* Cu3AgAl4O8 (R-3m): mTASK computed band-gap energy 2.46 eV
* Na3BrI2 (Imm2, orthorhombic): PET-OMat-S (machine-learned potential) (remark: without LO-TO splitting) top zone-centre optical mode 162 cm^-1